Calculated properties

| compound | case | method | remark | result |
|---|---|---|---|---|
| Ni substituting for one Mo atom at a depth of 2.4 Å in Si-terminated hexagonal MoSi₂(101̄1) | - | rev-vdW-DF2 | this method missed its lab check on pure metals | ΔE_subst with ferromagnetic Ni(s) as source and Mo(s) as sink 0.90 eV; seg. energy (ref. like site at depth 4.6 Å, negative favors this site) -0.72 eV |
| an extra C atom in amorphous Ir45Ta55 | mean over cells, without zero-point energy | PBEsol on rescaled r2SCAN geometries | not checked against measurements; a learned potential made the glass | heat of solution per atom at the most favorable site, relative to diamond -1.42 eV |
| a-InGaZnO (In:Ga:Zn = 2:3:1) | O atom (bonded to 1 In and 3 Ga; 3.05 Å from the defect) at interstitial H (charge +1; as a hydroxyl; nearest metals Ga at 2.5 Å, In at 2.6 Å, Ga at 2.7 Å, In at 2.9 Å and Ga at 2.9 Å) | HSE06 on r2SCAN geometries | such values missed their lab check; a learned potential made the glass | oxygen-17 quadrupolar coupling C_Q 4.78 MHz |
| dipolar dissociation (DD) channel e⁻ + ZrF₄(C₂H₄) → F⁻ + [ZrF₃(C₂H₄)]⁺ + e⁻ (gas phase) | - | CCSD(T)//ωB97X-D3(BJ) | not checked against measurements | thermodynamic threshold (T = 0 K) 9.82 eV |
| interstitial Ta in amorphous TiSi | starting positions at the largest voids, after relaxation, mean over sites | RPBE on r2SCAN geometries | not checked against measurements; a learned potential made the glass | insertion energy relative to bulk Ta -0.08 eV |
| clean InP(110) | surface P atom (bonded to 3 In, and to Si of the adsorbate; 0.4 Å below the adsorbate-free surface's top heavy atom) beside reacted SiH2Cl2 (split into ClH2Si (on P) and Cl (on In)), surface concentration Γ = 0.68 nm⁻² | PBEsol ΔSCF on r2SCAN+rVV10 geometries | its lab check passed, but had no case like this; other products may be lower | P 2p3/2 core-level binding energy (CLBE, from the surface's pre-adsorption vacuum level, aligned to one measured peak) 134.06 eV; P 2p3/2 relative binding energy (substrate line set to zero) 0.55 eV |
| bare, unpassivated (001) surface of the C54 polymorph of TiSi₂ | Si atom (in Br2Si; bonded to 2 Br, and to 2 Si and 2 Ti of the surface) of reacted SiBr4 (split into Br2Si (on Si and Ti) and 2 × Br (on Ti)), surface concentration Γ = 0.64 nm⁻² | PBEsol ΔSCF on r2SCAN+rVV10 geometries | its lab check passed, but had no case like this; the thin slab distorts; the surface is metastable, as it has a lower form; other products may be lower | binding energy of the Si 2p3/2 photoemission line (zero at the Fermi level, calibrated using one measured line) 100.22 eV; Si 2p3/2 relative binding energy (substrate line set to zero) 1.06 eV |
| a single Mg adatom at an A step (with a square microfacet) of Pt(111) | - | transition-state theory on r2SCAN+rVV10 with PBEsol's prefactor | this method missed its lab check on barriers; the slab's magnetism may be an artefact | per-path rate constant for adatom hopping on the terrace at 25 °C 1.9e+10 s⁻¹; per-path rate constant for adatom hopping on the terrace at 100 °C 5.4e+10 s⁻¹ |
| a single Al adatom on Ru(0001) under 1.5% of biaxial compression | - | transition-state theory on RPBE with r2SCAN+rVV10's prefactor | not checked against measurements | site-to-site jump frequency per path along the easiest direction at 25 °C 1.3e+10 s⁻¹; site-to-site jump frequency per path along the easiest direction at 100 °C 4.1e+10 s⁻¹; site-to-site jump frequency per path along the easiest direction at 250 °C 1.5e+11 s⁻¹ |
| amorphous In-Ga-O with In:Ga = 2:1 | O atom (neighbours Ga at 1.88 Å (which has 4 O), In at 2.09 Å (5 O), In at 2.13 Å (5 O); 2.59 Å from the defect) at an O vacancy (charge +2; the missing O was bonded to 4 In; nearest metals In at 2.1 Å, In at 2.2 Å, In at 2.4 Å, In at 2.7 Å and In at 3.2 Å) | LAK with a full core hole on r2SCAN geometries | such values missed their lab check; a learned potential made the glass | O K-edge absorption onset shift relative to the same atom without the defect -0.36 eV; O K-edge absorption centroid shift relative to the same atom without the defect 0.16 eV |
| diamond(100)-(2×1), with one H on each dimer atom | etch step (*C)CH3 + H(g) → *C• + CH4(g) (H• breaking the last C-C back bond; once the site has reacted with 2 H2), 1.01 nm² cell | ωB97M-V//r2SCAN+rVV10 | r2SCAN+rVV10 missed its lab check on barriers; semilocal DFT tends to lower or remove radicals' barriers | intrinsic barrier from the adsorbed state 0.69 eV; E_TS − E_separated reactants 0.73 eV; reverse activation energy from the adsorbed products 4.57 eV; overall activation energy with desorption included, taken as the largest climb from any state to a later one 0.73 eV |
| aqueous conversion of [Ge(H2PO4)2(OH)3]⁻ (trigonal bipyramidal, singlet, ligand bound by 2 phosphoryl O, protonated at phosphoryl O ×4) to [Ge(HPO4)(H2PO4)(OH)2(H2O)]⁻ (trigonal bipyramidal, singlet, ligand bound by 2 phosphoryl O, protonated at phosphoryl O ×3) | balanced by liquid water; ligand, in any protonation state: phosphate | ωB97M-V/SMD//B3LYP-D4 with no outer waters | not checked against measurements | standard free energy change ΔG° at 25 °C 2.7 kJ mol⁻¹ |